Calculated properties

TlNi3O6 (space group C2/m) by DFT-r2SCAN → minimum nearest-neighbour distance 1.879 Å
Hf2IrPd (space group C2/m) by DFT-r2SCAN → minimum nearest-neighbour distance 2.682 Å
YHOSe (space group P2₁/m) by DFT-HSE06 → minimum nearest-neighbour distance 0.969 Å
Sr3Pd2Ge4 (space group C2/m) by DFT-r2SCAN → minimum nearest-neighbour distance 2.434 Å
SrAsH (space group P2₁/m) by DFT-HSE06 → minimum nearest-neighbour distance 1.545 Å
calcium scandium copper selenide CaScCuSe₃ (space group P2₁/m) by DFT-HSE06 → minimum nearest-neighbour distance 2.446 Å
Nb2Mo2CN3 (space group P2/m) by DFT-r2SCAN → minimum nearest-neighbour distance 2.166 Å
intermetallic V₁₀Co (space group C2/m) by DFT-r2SCAN → minimum nearest-neighbour distance 2.476 Å